Crystal; Symmetry; System; Functional; Remark; Result
In7P4As3; P1; Sb substituting for P (site 4 of 4), 1 in 8; r2SCAN; -; "lattice constant a 4.273 Å; lattice constant b 9.537 Å; lattice constant c 10.45 Å; mean distance from the doped site to its 4 nearest neighbours 2.771 Å; change in volume per atom 2.288 %"
TiRh3; Pm-3m; Pb atom occupying a Ti lattice site, on 1 of 8 sublattice sites; optPBE-vdW; -; substitution energy 2.91 eV
Zr7Te; Fm-3m; neutral H at an interstitial site, supercell of 32 atoms; r2SCAN; -; largest shift of a host atom 0.116 Å
Ba3HfFe2O9; P-3m1; -; SOGGA11-X; -; largest spin moment on one atom 3.966 μB
AuCuIn2Te4; I-4; -; optB88-vdW; -; "shear modulus (Hill average) 14.76 GPa; Young's modulus (Hill average) 39.72 GPa; elastic constant C11 54.97 GPa; elastic constant C12 36.97 GPa; elastic constant C13 36.78 GPa"
Ta6WMo; I4/mmm; neutral Mo-on-W antisite, 32-atom cell; N12; -; density of states within about 0.4 eV of the Fermi level 1.106 states/eV per atom
Rh2NiAl (110); Fm-3m; 6.2 Å thin film; PBEsol; -; work function 5.00 eV
La4AgGa; P4/mcc; Ba atom occupying a La lattice site, on 1 of 16 sublattice sites; PBEsol; -; substitution energy 0.56 eV
Pd3CuZn (110); Cmcm; 7.9 Å thin film; HSE06; doubtful: it includes the strain energy of another functional's geometry; surface energy 1.51 J/m²
Pt3TeS2Se3; -; ultrathin sheet; r2SCAN; doubtful; electron affinity 4.19 eV
Ta3Mo2; I4/mmm; -; PET-MAD-S 1.6 (machine-learned potential); -; "shear modulus (Hill average) 79.15 GPa; Young's modulus (Hill average) 206.4 GPa; elastic constant C11 297.0 GPa; elastic constant C12 115.2 GPa; elastic constant C13 117.0 GPa; elastic constant C33 284.9 GPa"
Engel's salt (KMgH9C2O10); -; neutral native H interstitial, supercell of 46 atoms; DD-r2SCANH; -; "computed widest gap near the Fermi level 7.623 eV; computed gap between filled and empty levels 7.623 eV; net spin moment of the cell 1 μB; largest spin moment on one atom 0.703 μB"
SnZnO2 (001); P-1; 22.2 Å thin film; HISS; -; computed band gap 2.76 eV
Sc6RuCo; I4/mmm; -; PBEsol; -; net moment 0.13 μB per atom
TlAlPo2; I4/mcm; (101) surface, 8.1 Å film; r2SCAN; -; ionization potential 5.01 eV
V3Cr2Ru (101); P4/mmm; 8.3 Å thin film; HSEsol; -; computed band gap 0.00 eV
K5CoSeO2; P4/mmm; neutral Se vacancy, 36-atom cell, from the pure elements; HSE06; doubtful: it includes the strain energy of another functional's geometry; defect formation energy 4.42 eV
MgCdTeS; Cm; -; GLLB-SC; doubtful; hole mass (harmonic mean over directions) 0.664 m_e
TiAlV2C4; P-1; neutral vacancy on the Al sublattice, supercell of 32 atoms; r2SCAN; -; "mean outward shift of the defect site's first shell of neighbours 0.037 Å; largest shift of a host atom 0.103 Å"
NbVMo2B4; Amm2; -; PBEsol; -; density of states within about 0.4 eV of the Fermi level 0.415 states/eV per atom
Pt5NiAl9; P3m1; -; r2SCAN; -; density of states within about 0.4 eV of the Fermi level 0.191 states/eV per atom
TiWP2 (11-20); P-3m1; 11.2 Å thin film; HSEsol; -; work function 4.49 eV
Ca2RhNiGe2; P-4m2; -; PBEsol; -; density of states within about 0.4 eV of the Fermi level 0.737 states/eV per atom
RbLiZnO2 (100); I-4m2; 3.5 Å thin film; PBEsol; -; electron affinity 2.00 eV